* MoW₃O₁₂ (Pmm2, orthorhombic), (001) in-plane biaxial strain of -1.6%: PET-MAD-S 1.6 (machine-learned potential) (remark: without LO-TO splitting) maximum zone-center phonon frequency (no LO-TO splitting) 1074 cm⁻¹